Calculated properties

Rb2In2PoTe (P-1); r2SCAN meta-GGA; energy of formation: -0.78 eV/atom
In2Al2As3Sb (Cm); HSE06 hybrid DFT; volume: 26.9 Å³/atom
Zr₃PdZn₂ (#123); DFT (PBEsol); energy of formation: -0.39 eV/atom
Ga₂AlPSb₂ (#1), neutral aluminum antisite on the gallium site (AlGa) (site 2 of 4), 36-atom cell; DFT (PBEsol); mean outward shift of the defect site's first shell of neighbours: 0.004 Å; largest shift of a host atom: 0.014 Å